Computed values

formula  symmetry  theory  remark  enthalpy of mixing ΔH_mix from the R3m end members GeSi3 and GeSn3 [meV/atom]
Ge2SnSi5  R3m  PET-OMAD-S (machine-learned potential)  doubtful: the cell and its end members may not have kept one structure  61.08